{"formula": "NiSrBaH4", "sg": "Cmcm, No. 63", "xc": "r²SCAN", "ΔE_f [eV atom⁻¹]": -0.4}
{"formula": "Al2Ga3N2SbP2", "sg": "Cm, No. 8", "xc": "HSE06", "remark": "doubtful: it includes the strain energy of another functional's geometry", "ΔE_f [eV atom⁻¹]": -0.4}
{"formula": "orthorhombic NbCaO3", "xc": "r²SCAN", "ΔE_f [eV atom⁻¹]": -3.1}
{"formula": "BiHgCsF6", "sg": "P312, No. 149", "xc": "LDA", "remark": "doubtful: it includes the strain energy of another functional's geometry", "ΔE_f [eV atom⁻¹]": -2.4}
{"formula": "SrAg2TeS", "sg": "Cmcm", "xc": "PET-MAD-S 1.6+D3(BJ) (machine-learned potential)", "ΔE_f [eV atom⁻¹]": -0.9}
{"formula": "NbZrN2", "sg": "P6_3mc, No. 186", "xc": "PBEsol", "ΔE_f [eV atom⁻¹]": -1.5}
{"formula": "Ge5Sb3", "sg": "Pm-3m, No. 221", "xc": "r²SCAN", "ΔE_f [eV atom⁻¹]": 0.3}
{"formula": "RhPtLaGe2", "sg": "P4/nmm, No. 129", "xc": "MACE-MPA-0 (machine-learned potential)", "ΔE_f [eV atom⁻¹]": -1.0}